First-principles data

With VASP (PBE, rigid bands), we obtain for CH₃/Ge₂Si₄/H with a hole density of 8×10¹² cm⁻² under 1.5% tensile strain a Stark shift ΔE_g of 183 meV and a t_CET of 1.86 nm.

Calculations on H|Ge1Si1|H at +0.5% strain with 9×10¹² holes per cm² with r²SCAN yield a Stark shift ΔE_g of 20 meV, an applied gate voltage of -0.902 V and a t_CET of 1.72 nm.

With VASP (PBE, rigid bands), we obtain for CN|Ge4|Br at −1.5% strain with 20×10¹² electrons per cm² a Stark shift ΔE_g of -23 meV.

With VASP (PBE, rigid bands), we obtain for the H/Si₄/methyl film with an areal electron concentration of 15.5×10¹² cm⁻² a Stark shift ΔE_g of -46 meV, an applied gate voltage of 2.08 V and a t_CET of 1.77 nm.